Simulation summary

formula & space group & case & method & remark & result \\
\hline
sodium metabismuthate (NaBiO3) & R-3c, no. 167 & - & AM05 & - & energy of formation -1.0 eV/atom \\
O3-sodium chromium oxide & - & - & PBEsol & not the ground state & largest spin moment on one atom 2.423 μB \\
GaAl2BP4 & Pmm2, no. 25 & Ge_B center, 1 in 4 & LDA & doubtful & substitution energy -0.4 eV \\
molybdenum sulfoselenide (MoSeS) & C2/m, no. 12 & 2D sheet, 1 layer & PBE+D3(BJ) & - & electron affinity 3.9 eV \\
GeHfO4 & Cmmm & (100) surface, 9.8 Å film & HSE06@PBE & - & calculated smallest direct gap 2.263 eV \\
AlBN2 & - & O substituting for N (next to 2 B) in a sheet, 1 in 16 & HSE06 & - & calculated widest gap near the Fermi level 4.033 eV; calculated gap between filled and empty levels 0.209 eV; largest spin moment on one atom 0.027 μB \\
ordered CdS0.2Se0.8 & R3m, no. 160 & - & PBE & - & lattice constant a 4.346 Å; lattice constant c 53.27 Å \\
ordered Hf0.5Ti0.5O2 & P-42_1m, no. 113 & (100) facet, 4.7 Å film & PBE & - & ionization energy 7.6 eV \\
W5S4Se2Te4 & Cm, no. 8 & - & PET-OMat-S+D3(BJ) (machine-learned potential) & - & shear modulus (Hill average) 33.73 GPa; Young's modulus (Hill average) 83.46 GPa; Poisson's ratio (Hill average) 0.237 \\
SnSiS2Se2 & Pm, no. 6 & 2D sheet, 2 layers & optB88-vdW & doubtful & electron affinity 5.7 eV \\
CaFCl & P6_3/mmc, no. 194 & (11-20) facet, 3.9 Å film & PBE & - & ionization energy 8.1 eV \\
vanadium(IV) selenide (VSe2) & P-3m1, no. 164 & 2D sheet, 1 layer & r2SCAN+D3(BJ) & - & cleavage energy 0.5 J/m2 \\
MgHg3S2O2 & P3m1, no. 156 & - & PBEsol & - & highest zone-centre vibration of the computed cell 411.7 cm⁻¹ \\
NbMo2 & Fmmm, no. 69 & (010) facet, 6.8 Å film & r2SCAN & - & work function 4.7 eV \\
Ba4Nb2O9 & P6_3/m, no. 176 & La_Ba center (site 3 of 3), 1 in 8 & MACE-MPA-0 (machine-learned potential) & - & substitution energy -1.7 eV \\
aluminum fluoride oxide (AlOF) & Pmmn, no. 59 & 2D sheet, 1 layer & PBE+D3(BJ) & - & cleavage energy 0.3 J/m2 \\